Calculated properties

We ran r²SCAN on Ni₅Si₃ in P6₃/mcm (temperature: 900, phases: crystal) and found that its crystal volume V at T = 900 K from ab initio MD is 11.53 Å³/atom.